First-principles data

We ran DFT (r2SCAN) on Sc₆Pd₅Sb in No. 65 and found that its Sc-3d N(E_F) per eV per Sc atom is 0.53, its Pd-4d N(E_F) per eV per Pd atom is 0.15, its Sb-5s N(E_F) per eV per Sb atom is 0.018 and its Sb-5p N(E_F) per eV per Sb atom is 0.11.
When MoCr₂PtN in No. 123 is calculated with DFT (r2SCAN), the Mo-4d N(E_F) per eV per Mo atom is 1.24, the Cr-3d N(E_F) per eV per Cr atom is 0.54, the Pt-5d N(E_F) per eV per Pt atom is 0.36 and the N-2p N(E_F) per eV per N atom is 0.11.
When LaScAu₄ in No. 123 is calculated with DFT (r2SCAN), the La-5d N(E_F) per eV per La atom is 0.65, the La-4f N(E_F) per eV per La atom is 0.12, the Sc-3d N(E_F) per eV per Sc atom is 0.73 and the Au-5d N(E_F) per eV per Au atom is 0.042.
When SrPtAg in No. 14 is calculated with DFT (r2SCAN), the Sr-4d N(E_F) per eV per Sr atom is 0.24, the Pt-5d N(E_F) per eV per Pt atom is 0.19 and the Ag-4d N(E_F) per eV per Ag atom is 0.029.
When TaNb6Ir in Cmmm is calculated with DFT (r2SCAN), the Ta-5d N(E_F) per eV per Ta atom is 0.83, the Nb-4d N(E_F) per eV per Nb atom is 0.70 and the Ir-5d N(E_F) per eV per Ir atom is 0.30.
We ran DFT (r2SCAN) on CrAu₃ in No. 139 and found that its Cr-3d N(E_F) per eV per Cr atom is 0.20 and its Au-5d N(E_F) per eV per Au atom is 0.043.
When Mg₃NiPd₁₂ in No. 123 is calculated with DFT (r2SCAN), the Ni-3d N(E_F) per eV per Ni atom is 1.61 and the Pd-4d N(E_F) per eV per Pd atom is 1.02.
When ScZr5N4 in C2/m is calculated with DFT (r2SCAN), the Sc-3d N(E_F) per eV per Sc atom is 0.19, the Zr-4d N(E_F) per eV per Zr atom is 0.65 and the N-2p N(E_F) per eV per N atom is 0.080.